First-principles data

With r²SCAN+rVV10, we obtain for TlYSe$_{2}$ in R$\bar{3}$m a ratio of bulk modulus to shear modulus of 1.72, a v$_{l}$ of 3.53 km s⁻¹, a transverse wave speed c$_{T}$ of 2.02 km s⁻¹, a mean sound speed of 2.24 km s⁻¹, a θ$_{D}$ of 219 K and a κ$_{min}$ of 0.45 W/m-K. Calculations on Pd$_{4}$Pt$_{3}$Cu$_{2}$ in C2/m with DFT (r2SCAN) (remark: metallic, and in good metals electrons carry most of the heat) yield a ratio of bulk modulus to shear modulus of 3.33, a v$_{l}$ of 4.47 km s⁻¹, a transverse wave speed c$_{T}$ of 2.07 km s⁻¹, a mean sound speed of 2.33 km s⁻¹, a θ$_{D}$ of 286 K and a κ$_{min}$ of 0.81 W/m-K. With r²SCAN+rVV10, we obtain for Sr$_{5}$Ag$_{2}$Bi$_{5}$ in C2/m (remark: metallic, and in good metals electrons carry most of the heat) a ratio of bulk modulus to shear modulus of 1.89, a v$_{l}$ of 3.01 km s⁻¹, a transverse wave speed c$_{T}$ of 1.68 km s⁻¹, a mean sound speed of 1.87 km s⁻¹, a θ$_{D}$ of 173 K and a κ$_{min}$ of 0.35 W/m-K. Calculations on MnNbF$_{6}$ in P$\bar{1}$ with r²SCAN+U yield a ratio of bulk modulus to shear modulus of 0.83, a v$_{l}$ of 3.02 km s⁻¹, a transverse wave speed c$_{T}$ of 2.06 km s⁻¹, a mean sound speed of 2.24 km s⁻¹, a θ$_{D}$ of 272 K and a κ$_{min}$ of 0.66 W/m-K. Calculations on CsSmCdSe$_{3}$ in Cmcm with r²SCAN+rVV10 yield a ratio of bulk modulus to shear modulus of 1.53, a v$_{l}$ of 2.99 km s⁻¹, a transverse wave speed c$_{T}$ of 1.77 km s⁻¹, a mean sound speed of 1.96 km s⁻¹, a θ$_{D}$ of 184 K and a κ$_{min}$ of 0.36 W/m-K. With DFT (r2SCAN), we obtain for Zr$_{2}$TiC$_{2}$ in C2/m (remark: metallic, and in good metals electrons carry most of the heat) a ratio of bulk modulus to shear modulus of 1.45, a v$_{l}$ of 7.59 km s⁻¹, a transverse wave speed c$_{T}$ of 4.55 km s⁻¹, a mean sound speed of 5.03 km s⁻¹, a θ$_{D}$ of 614 K and a κ$_{min}$ of 1.6 W/m-K. Calculations on BiCu$_{3}$Mn$_{4}$O$_{12}$ in Im$\bar{3}$ with r²SCAN+U (remark: metallic, and in good metals electrons carry most of the heat) yield a ratio of bulk modulus to shear modulus of 2.08, a v$_{l}$ of 7.12 km s⁻¹, a transverse wave speed c$_{T}$ of 3.86 km s⁻¹, a mean sound speed of 4.31 km s⁻¹, a θ$_{D}$ of 600 K and a κ$_{min}$ of 1.8 W/m-K. With DFT (r2SCAN), we obtain for Ba$_{3}$Cu$_{2}$O$_{4}$F$_{2}$ in I4/mmm a ratio of bulk modulus to shear modulus of 2.09, a v$_{l}$ of 5.00 km s⁻¹, a transverse wave speed c$_{T}$ of 2.70 km s⁻¹, a mean sound speed of 3.01 km s⁻¹, a θ$_{D}$ of 359 K and a κ$_{min}$ of 0.93 W/m-K. With DFT (r2SCAN), we obtain for CaAgSn$_{2}$S$_{4}$ in P2/m (remark: metallic, and in good metals electrons carry most of the heat) a ratio of bulk modulus to shear modulus of 2.23, a v$_{l}$ of 4.59 km s⁻¹, a transverse wave speed c$_{T}$ of 2.43 km s⁻¹, a mean sound speed of 2.72 km s⁻¹, a θ$_{D}$ of 287 K and a κ$_{min}$ of 0.66 W/m-K. With DFT (r2SCAN), we obtain for LiSr2ReO6 in I4/m a ratio of bulk modulus to shear modulus of 2.44, a v$_{l}$ of 4.91 km s⁻¹, a transverse wave speed c$_{T}$ of 2.52 km s⁻¹, a mean sound speed of 2.83 km s⁻¹, a θ$_{D}$ of 366 K and a κ$_{min}$ of 1.0 W/m-K. With DFT (r2SCAN), we obtain for Mo$_{4}$GaAlC$_{2}$ in P$\bar{6}$m2 (remark: metallic, and in good metals electrons carry most of the heat) a ratio of bulk modulus to shear modulus of 1.77, a v$_{l}$ of 6.70 km s⁻¹, a transverse wave speed c$_{T}$ of 3.80 km s⁻¹, a mean sound speed of 4.23 km s⁻¹, a θ$_{D}$ of 532 K and a κ$_{min}$ of 1.4 W/m-K. With DFT (r2SCAN), we obtain for UNi$_{2}$ in P6$_{3}$/mmc (remark: metallic, and in good metals electrons carry most of the heat) a ratio of bulk modulus to shear modulus of 2.49, a v$_{l}$ of 4.05 km s⁻¹, a transverse wave speed c$_{T}$ of 2.07 km s⁻¹, a mean sound speed of 2.32 km s⁻¹, a θ$_{D}$ of 285 K and a κ$_{min}$ of 0.77 W/m-K.